{"compound": "rhombohedral InAs", "space_group": "R3m", "method": "HSE06+D3", "net moment [μB per atom]": 0.00}
{"compound": "orthorhombic NaCa₃SiS₃", "space_group": "Pban", "system": "neutral sulfur-site vacancy (V_S)", "method": "r2SCAN", "change of the net moment by a vacancy [μB]": 0.00}